Within PBE, alpha-quartz SiO2 (+1% biaxial strain in the (0001) plane) (remark: doubtful: the differences between the cells may be largely numerical noise or rounding) is found to have a hole mass (harmonic mean over directions) of 3.175 m_e.
Within PBE, TiWO5 (I4mm, #107) (remark: doubtful) is found to have a hole mass (harmonic mean over directions) of 1.421 m_e.
SnSiO4 (P21) was studied in PBEsol, where its hole mass (harmonic mean over directions) equals 4.610 m_e.
Within PBE, InGa3O6 (Cm, #8) (-3% uniaxial strain along [100]) (remark: doubtful) is found to have a hole mass (harmonic mean over directions) of 3.073 m_e.
HfSn3O8 (Pmmm, #47) was studied in PBE (remark: doubtful: the differences between the cells may be largely numerical noise or rounding), where its hole mass (harmonic mean over directions) equals 1.593 m_e.
Within PBE, Pb8S6SeTe (R-3m) (-1.5% uniaxial strain along [0001]) is found to have a hole mass (harmonic mean over directions) of 0.144 m_e, an energy relative to the unstrained cell of 1.002 meV/atom and a uniaxial stress, positive in tension of -0.726 GPa.
CuAlSSe (R3m) was studied in LDA (remark: doubtful: the gap is so narrow that the bands may be inverted), where its hole mass (harmonic mean over directions) equals 0.305 m_e.
InGaP2 (Pmn2_1, #31) was studied in PBEsol, where its hole mass (harmonic mean over directions) equals 0.172 m_e.
Within AM05, Si8CGe7 (C2, #5) (+1.5% biaxial strain in the (001) plane) (remark: doubtful: the gap is so narrow that the bands may be inverted) is found to have a hole mass (harmonic mean over directions) of 0.180 m_e.
Within revTPSS, GeSiO4 (I-4, #82) (remark: doubtful) is found to have a hole mass (harmonic mean over directions) of 5.843 m_e.
Within PBE, ZnTiWO6 (Cm, #8) (+2% uniaxial strain along [100]) (remark: doubtful) is found to have a hole mass (harmonic mean over directions) of 1.743 m_e.
CaLa2HfO6 (P2_1/c, #14) was studied in LDA, where its hole mass (harmonic mean over directions) equals 2.694 m_e.
monoclinic Na2CO3 (+2% uniaxial strain along [001]) was studied in PBE+D3, where its hole mass (harmonic mean over directions) equals 2.901 m_e, its energy relative to the unstrained cell equals 0.717 meV/atom and its uniaxial stress, positive in tension equals 1.005 GPa.
Within r²SCAN, Ta2O5 (Cmmm, #65) is found to have a hole mass (harmonic mean over directions) of 2.129 m_e.
Within PBEsol, HfMoO4 (P4/mmm) (remark: not the ground state; doubtful: the gap is so narrow that the bands may be inverted) is found to have a hole mass (harmonic mean over directions) of 1.351 m_e.
Within optB86b-vdW, In3AlO6 (R3, #146) (remark: doubtful) is found to have a hole mass (harmonic mean over directions) of 1.711 m_e.